First-principles data

Within GGA-PBEsol, tetragonal TiZnIn$_2$ (P4/mmm) (at the lattice parameters of ScZnIn$_2$) is found to have a phonon contribution to the basal-plane electrical resistivity at 300 K of 15.10 μΩ·cm, a phonon-limited electrical resistivity ρ$_c$ at 300 K of 14.57 μΩ·cm, an e-ph coupling constant of 0.217 and an electron MFP at 300 K of 12.14 nm. Within r²SCAN, wolframite-type scandium orthotantalate (biaxially strained by +0.75% in the (010) plane) is found to have a lowest zone-center optical phonon frequency (negative if imaginary) of 114.1 cm^-1. orthorhombic Ca$_2$ThTe$_2$S$_2$ (Cmmm) was studied in GGA-PBEsol, where its formation energy equals -1.69 eV atom⁻¹. Within MACE-MPA-0 (machine-learned potential), Ti6InGa (P-6m2) (remark: without LO-TO splitting) is found to have a highest-frequency Γ mode without LO–TO splitting of 208 cm^-1. Hf3NbCN3 (Pmmm) was studied in MACE-MPA-0 (machine-learned potential), where its modulus of rigidity (Hill average) equals 152.7 GPa, its E$_{VRH}$ equals 390.4 GPa, its ν$_H$ equals 0.279, its aggregate compressional wave velocity V$_P$ equals 6.394 km s⁻¹, its transverse sound velocity v$_t$ of the polycrystalline aggregate equals 3.541 km s⁻¹ and its Debye temperature from elastic constants equals 518.3 K. trigonal ZrTaNb (P3m1) was studied in GGA-PBEsol, where its mean atomic volume equals 18.9 Å³ per atom. Within HISS+SOC, orthorhombic WGeSi (Cmmm) is found to have a density of states within about 0.2 eV of the Fermi energy of 0.059 states/eV per atom. Within HSE, tetragonal Cu2MgSiTe4 (I-42m, #121) is found to have a theoretical direct gap E$_g$,dir of 1.608 eV and a directional harmonic mean hole mass ⟨1/m$_h$*⟩⁻¹ of 0.261 m₀. Within optB88-vdW, Al4NP3 (R3m) is found to have a modulus of rigidity (Hill average) of 47.65 GPa, an E$_{VRH}$ of 122.2 GPa, a C$_{11}$ of 152.2 GPa, a C$_{12}$ of 67.44 GPa and a C$_{13}$ of 48.58 GPa. Ba2AgAu4As3 (P-4m2) was studied in r²SCAN, where its formation energy equals -0.59 eV atom⁻¹. trigonal In$_4$NPAs$_2$ (P3m1) ((10-10) plane strained biaxially by +3%, remaining dimensions unchanged) was studied in GGA-PBEsol (remark: without LO-TO splitting), where its highest-frequency Γ mode without LO–TO splitting equals 461 cm^-1. Within HSE, rhombohedral strontium nitride hydride (R3m) is found to have a theoretical direct gap E$_g$,dir of 2.823 eV. orthorhombic SrCdF$_4$ (Cmc2$_1$) was studied in r²SCAN, where its calculated density equals 4.842 g/cm³, its mean nearest-neighbour distance equals 2.240 Å, its a-axis lattice constant equals 4.249 Å, its b lattice parameter equals 16.14 Å, its unit cell dimension c equals 5.524 Å and its Sr–neighbour distance averaged over the 9 closest atoms equals 2.642 Å. cubic Zr$_6$PdIn (Pm-3) was studied in r²SCAN, where its calculated density equals 7.458 g/cm³, its mean nearest-neighbour distance equals 2.811 Å, its a-axis lattice constant equals 5.552 Å and its average Pd-site bond length (12 nearest neighbors) equals 3.090 Å. Within HSE, tetragonal Y$_4$MoAl$_3$ (I4/mmm) (at the lattice parameters of Sc$_4$MoAl$_3$) is found to have a theoretical band gap E$_g$ of 0.00 eV. hexagonal Ba$_2$NiZnAs$_2$ (P-6m2) was studied in GGA-PBEsol, where its C$_{33}$ equals 80.90 GPa, its C$_{44}$ equals 31.41 GPa, its Drude plasma energy ħω_p averaged over directions equals 2.670 eV, its ω$_p$ (basal plane) equals 3.097 eV, its ρ$_{0λ}$ averaged over transport directions equals 23.89 10⁻¹⁶ Ω m² and its product of resistivity and electron mean free path in the ab plane equals 19.17 10⁻¹⁶ Ω m². Within PET-OMat-S (machine-learned potential), orthorhombic Ca$_2$MgSbAs (Cmc2$_1$) is found to have a modulus of rigidity (Hill average) of 22.92 GPa, an E$_{VRH}$ of 57.38 GPa, a ν$_H$ of 0.252, an aggregate compressional wave velocity V$_P$ of 4.360 km s⁻¹, a transverse sound velocity v$_t$ of the polycrystalline aggregate of 2.512 km s⁻¹ and a Debye temperature from elastic constants of 275.0 K. trigonal CaScCu$_2$Al$_2$ (P-3m1) was studied in LAK, where its mean atomic volume equals 19.7 Å³ per atom. Within GGA-PBEsol, Cs2RbWCl6 (Fm-3m) is found to have a density of states within about 0.2 eV of the Fermi energy of 1.335 states/eV per atom. Within OFR2, T′-phase lanthanum copper oxide ((110) plane strained biaxially by +3%, remaining dimensions unchanged) is found to have a density of states within about 0.2 eV of the Fermi energy of 0.118 states/eV per atom. Within optPBE-vdW, tetragonal Hf$_3$ZnAl$_2$ (P4/mmm) is found to have a theoretical band gap E$_g$ of 0.00 eV. Within PBEsol+DMFT, tetragonal CoPt$_3$ (I4/mmm) is found to have a maximum long-time d-shell magnetic moment in the paramagnetic phase of 1.655 μB, a maximum instantaneous local moment of a d shell of 1.929 μB and a mass enhancement factor of 3.166. Within MGGAC, ScTlGeBr6 (P312) is found to have a theoretical band gap E$_g$ of 2.97 eV. Within LDA, wurtzite ZnS (P63mc) (at 4 GPa) is found to have a theoretical band gap E$_g$ of 2.16 eV. Measurements on ZnS (2H, P63mc) at ambient pressure find a band gap of 3.91 eV (2 K, gap at Gamma).